First-principles data

Compound	Symmetry	Case	Method	Remark	Result
Y3NiIn2Ga3	No. 157	zinc substitutional on gallium (Zn_Ga), substituted fraction x = 1/9	DFT-r2SCAN	-	near-Fermi-level density of states (DOS, window half-width ≈ 0.4 eV) 0.354 states/eV per atom
Ba5V5O14	No. 164	yttrium substitutional on barium (Y_Ba) (9-fold site), substituted fraction x = 1/5	BLYP	-	near-Fermi-level density of states (DOS, window half-width ≈ 0.4 eV) 0.372 states/eV per atom; spin polarization near E_F 57.58 %; net spin magnetisation per cell 5.893 Bohr magnetons; max. atomic spin moment m_s 2.046 Bohr magnetons
LaRhZn11	P-1	neutral Zn vacancy (next to 2 La, 1 Rh and 9 Zn), 26-atom cell	SOGGA	-	near-Fermi-level density of states (DOS, window half-width ≈ 0.4 eV) 0.410 states/eV per atom
Hf3TaN4	No. 25	-	HISS	-	near-Fermi-level density of states (DOS, window half-width ≈ 0.4 eV) 0.261 states/eV per atom
Sr5Ag3	Fmmm	neutral Ag interstitial, 32-atom cell	DFT-HSE06	-	near-Fermi-level density of states (DOS, window half-width ≈ 0.4 eV) 0.581 states/eV per atom
Sr5InGa5	No. 187	-	optB88-vdW	-	near-Fermi-level density of states (DOS, window half-width ≈ 0.4 eV) 0.556 states/eV per atom
η2-AlCu	-	neutral copper monovacancy (V_Cu) (site 2 of 3), calculated in a cell of 30 atoms	rev-vdW-DF2	-	near-Fermi-level density of states (DOS, window half-width ≈ 0.4 eV) 0.208 states/eV per atom
AuAl7	Fm-3m	-	DFT (LDA)	doubtful	near-Fermi-level density of states (DOS, window half-width ≈ 0.4 eV) 0.374 states/eV per atom
L12 FePd3	No. 221	gold substitutional on iron (Au_Fe), substituted fraction x = 1/8	DFT-HSE06	-	near-Fermi-level density of states (DOS, window half-width ≈ 0.4 eV) 0.404 states/eV per atom; spin polarization near E_F -33.35 %; net spin magnetisation per cell 32.97 Bohr magnetons; max. atomic spin moment m_s 3.841 Bohr magnetons
La2Ir3RhGe4	No. 115	neutral iridium-on-germanium antisite (Ir_Ge) (site 3 of 3), calculated in a cell of 30 atoms	r²SCAN+SOC	-	near-Fermi-level density of states (DOS, window half-width ≈ 0.4 eV) 0.507 states/eV per atom
Ta2Ru5As	No. 55	titanium substitutional on tantalum (Ti_Ta), substituted fraction x = 1/8	DFT-PBEsol	-	near-Fermi-level density of states (DOS, window half-width ≈ 0.4 eV) 0.515 states/eV per atom
NbRu2RhAl2	No. 99	cobalt substitutional on ruthenium (Co_Ru) (14-fold site), substituted fraction x = 1/8	DFT-PBEsol	-	near-Fermi-level density of states (DOS, window half-width ≈ 0.4 eV) 0.556 states/eV per atom